With r2SCAN, we obtain for Zr solute atom at the [001] symmetric tilt Σ5 (210) grain boundary in face-centred cubic Cu (on a Cu site at a distance of 1.1 Å from the grain boundary plane, 1 solute atom per 0.86 nm² of boundary) (remark: this method missed its lab check) an E_seg relative to a substitutional site in bulk Cu (negative if bound) of -0.27 eV.

With r2SCAN, we obtain for In at the coincidence heterointerface of Cu(111) on Si-terminated 3C-SiC(111) (substituting at the Cu site of greatest compression, areal density one solute per 0.72 nm², 13:9 cell matching, rotation angle 13.9°, SiC in-plane strains of -1.4% and -1.4%) (remark: not checked against measurements; an idealized interface, with no sites tried inside the SiC) an E_seg relative to a substitutional site in bulk Cu (negative if bound) of 0.02 eV.

With r2SCAN, we obtain for aluminum at the coincidence-site-lattice interface between copper (111) and tantalum-terminated rock-salt TaN(111) (one solute per 0.72 nm² of interface, lattice-matched at 13:9 surface cells with a 13.9° twist, mismatch strain of -2.3% and -2.3% taken up by TaN) (remark: not checked against measurements; an idealized interface, with no sites tried inside the TaN; the partner has distorted) a segregation energy at the preferred site with respect to the substitutional position in bulk Cu (negative = exothermic) of -0.19 eV.

With r²SCAN+rVV10, we obtain for interfacial Zn in the Cu(111)/two-layer graphene coincidence supercell (1 solute atom/0.66 nm², supercell matching 12:13 surface cells, rotation θ = 16.1°, ε(graphene) = -1.5%, -1.5%) (remark: not checked against measurements; an idealized interface, with no sites tried inside the graphene) a segregation energy at the preferred site with respect to the substitutional position in bulk Cu (negative = exothermic) of -0.19 eV.